Crystal; Symmetry; Case; Theory; Remark; Result
Cd2PbSe3(0 1 0) surface; C2/c, #15; thickness t = 12.3 Å; TM; -; conduction band minimum below the vacuum level 3.93 eV
In5LaMn; P4/mmm, #123; mercury dopant on an indium site (12-fold site), 1 out of 20; WC; doubtful: it includes the strain energy of another functional's geometry; substitution energy E_sub -0.29 eV
Pd4Pt2Sc7TaZn2; R3m, #160; two widely spaced dopants; HISS; -; density of states within about 0.4 eV of the Fermi energy 0.481 states/eV per atom
Al2PSb; I-42d; (110) surface, 8.2 Å film; HSE06; -; calculated minimum direct band gap 1.833 eV